| compound | symmetry | system | theory | remark | work function Φ [eV] | lab value |
|---|---|---|---|---|---|---|
| Ni2Si | Pnma | (100) surface, outer planes as cut: Si/Si/Ni/Ni at depths of 0.0/0.4/0.6/1.2 Å, axes: 5.0 × 3.7 × 7.0 Å | rev-vdW-DF2 | not checked against measurements | 4.90 | Ni2Si (Pnma): work function = 4.9 eV |
| Sn/Cu(100) surface alloy with 0.25 ML Sn in the top layer | - | - | PBEsol | the added element's arrangement is assumed | 4.51 | - |
| one layer of pseudomorphic Pt on W(110) | - | - | PBEsol | the added element's arrangement is assumed | 4.96 | - |
| Rh(111) under 1.5% of biaxial tension | - | - | RPBE | - | 4.92 | - |